TaVNbN3 (P3) | TPSS | volume: 11.0 Å³/atom
GaN4Sc3 (P4/mmm, No. 123), point defect Si_N (next to 6 Sc), 6.25% Si | DFT-PBEsol (remark: doubtful) | net spin moment of the cell: 0.002 μB | largest spin moment on one atom: 0.000 μB